Calculated properties

According to LDA, PbZn3S2Se2 (space group Cmm2) has a calculated smallest valence-to-conduction band gap at the same k-point of 1.457 eV. At the PET-OMat-S (machine-learned potential) level, Ga2Al4As3Sb3 (space group No. 156) shows a volume per atom of 27.0 Å3/atom.